cubic Laves phase TaCr$_{2}$, Na on the Ta site, 1 in 8 by r²SCAN => length of lattice vector a 6.886 angstrom, average bond length at the dopant site (16 nearest neighbors) 2.882 angstrom, relative change in volume per atom 0.145 %